{"compound": "2H-silicon carbide", "experiment": "SiC (6H, P63mc): electron mass 0.61 m_e", "method": "r2SCAN, without spin-orbit coupling, over all directions", "m_e* [mₑ]": 0.36}
{"compound": "chalcopyrite copper gallium telluride", "space_group": "I-42d", "method": "HSE06 with spin-orbit coupling where it matters, over all directions", "m_e* [mₑ]": 0.13}
{"compound": "HgIn2Te2", "space_group": "R-3m", "method": "HSE06 with spin-orbit coupling where it matters, over all directions", "m_e* [mₑ]": 0.51}
{"compound": "Mg2SrN2", "space_group": "P-3m1", "system": "carriers: electrons", "method": "HSE06 without spin-orbit coupling, over all directions", "m_e* [mₑ]": 0.25}